Computed values

At the r2SCAN level, Hf3ZrC2Si2 (Pm) shows a mean bond length at the Zr site for 7-fold coordination of 2.613 Å and a mean bond length at the Hf site for 7-fold coordination of 2.619 Å.